At the r2SCAN+rVV10 level, P63/mmc MgMoN2(0001) on Pnnm RuSb2(010) shows an interface separation energy of 1.27 J/m², a shortest interatomic distance across the interface of 2.76 Å and an interface dipole (ID) of -1.54 eV.
According to r2SCAN+rVV10 with HSE06 band edges, rhombohedral MgB9N(0001) grown on hexagonal MoS2(0001) has a valence band offset Ev(film) − Ev(substrate) of 0.0384 eV and a conduction band offset Ec(film) − Ec(substrate) of 0.946 eV.
At the r2SCAN+rVV10 level, a film of cubic SrMg(110) on cubic ZnS(110) shows a shortest interatomic distance across the interface of 2.51 Å and an interface dipole (ID) of -1.97 eV.
At the r2SCAN+rVV10 level, Pnma Ru2Si(010) on I4/mmm Hf3Te2(001) shows an interface separation energy of 1.25 J/m², a shortest interatomic distance across the interface of 2.61 Å and a work function difference (film minus the substrate) of 0.839 eV.
At the r2SCAN+rVV10 level, a film of rhombohedral RbHoS2(10-14) on cubic GaAs(110), coincidence cell 3 shows an interface separation energy of 0.573 J/m², a shortest interatomic distance across the interface of 2.39 Å and an interface dipole (ID) of -1.65 eV.
According to DFT (r2SCAN), Sc5Si3 (space group P63/mcm, no. 193) has a net magnetization of 0.00 μB/atom.
At the DFT (r2SCAN) level, ordered MoAs0.5P1.5 (space group Cm, no. 8) shows a ρ_calc of 6.51 g/cm^3, an energy above the lowest-energy combination of other phases of 31 meV per atom, a cohesive energy of 4.53 eV per atom and a total density of states (TDOS) at EF of 0.17 per eV per atom.
At the r2SCAN+rVV10 level, a film of rhombohedral Ti2O3(01-12) on orthorhombic Gd3NbO7(010) (remark: this method failed a lab check: work of separation) shows an interface separation energy of 1.25 J/m².
According to r2SCAN+rVV10, a film of cubic Cu(100) on rhombohedral InBO3(10-14) has a shortest interatomic distance across the interface of 2.08 Å and an interface dipole (ID) of -0.485 eV.
At the r2SCAN+rVV10 with HSE06 band edges level, Pm-3m ScPd3(100) on Cmce Bi2TeO6(010) (remark: this method failed a lab check: a barrier's change between two metals on one substrate) shows a Schottky barrier Φn of 0.135 eV and a Schottky barrier Φp of 2.83 eV.
At the DFT (r2SCAN) level, the (211) facet of Er2MgGa2 (space group P4/mbm, no. 127) shows a vacuum work function of 3.71 eV.
According to r2SCAN+rVV10 with HSE06 band edges, Re(0001) bonded to Sr-terminated SrZrO3(010) has a Schottky barrier Φn of 1.68 eV.